First-principles data

AgAsS2 (space group C2/c); DFT (PBE); magnetic moment: 0.00 Bohr magnetons per atom
monoclinic La3ONSe2 (space group #12); r2SCANh; computed lowest direct bandgap: 2.85 eV; calculated density: 5.93 g/cc; ΔE vs. competing phases: 6 meV/atom
monoclinic thallium molybdenum fluoride TlMoF6 (space group #12); DFT (r2SCAN); calculated density: 5.18 g/cc; ΔE vs. competing phases: -43 meV/atom; E_coh: 4.21 eV per atom
tetragonal ordered Cs0.5Rb0.5At (space group #123); derived from r2SCAN and from the RPA on the volume (on PBEsol's orbitals); RPA contraction: 4.8 %
trigonal cesium barium niobium oxide CsBaNbO4 (space group #164); DFT (PBE); calculated density: 4.83 g/cc; ΔE vs. competing phases: -34 meV/atom; E_coh: 5.76 eV per atom
hexagonal LaHSe (space group #194); r2SCAN+rVV10; computed lowest direct bandgap: 2.49 eV
Na2CuTaSe4 (space group I222); DFT (r2SCAN); E_form: -0.94 eV per atom
hexagonal Mn3Cu3AsP2 (space group #189); DFT (r2SCAN); mean atomic volume: 14.1 Å3/atom